Simulation summary

Formula  Space group  Case  Method  Remark  Effective mass of electrons [m_e]
rhombohedral PbS₂Zn  No. 166  -  PBE  doubtful: the gap is so narrow that the bands may be inverted  0.21
orthorhombic ordered SrHf₀.₅Ti₀.₅O₃  No. 38  under biaxial strain of -1.6% in the (010) plane  PBEsol  -  1.51
rhombohedral FeLa₂O₆Sc  No. 148  -  PBE  not the ground state; doubtful  1.88
orthorhombic CdFH₃Mg  No. 38  -  PBE  -  0.41
orthorhombic ordered Hf₀.₅Zr₀.₅GeO₄  No. 47  +2% biaxial (001) strain at constant perpendicular cell length  PBE  -  0.22
monoclinic Cu₇KO₄  No. 12  -  PBE  -  1.12
orthorhombic MgPbSSe  No. 25  -  TASK  -  0.48
trigonal ordered InSe₀.₇₅S₀.₂₅  No. 156  -  PBE+D2  -  0.08